Computed values

bilayer of GaSe-type Ga2SSe (Se-Ga-Ga-S from the bottom) on H-MoTe2 in AbA AccA stacking, bottom-up stacking notation, uppercase anions, strained into a commensurate 1×1 cell by r2SCAN+rVV10 (remark: not checked against measurements) -> energy relative to AbA BaaB stacking 71.56 meV per unit cell, vertical distance between the nearest atomic planes of adjacent layers 4.071 Å, electrostatic potential difference (vacuum above minus vacuum below) -201.5 mV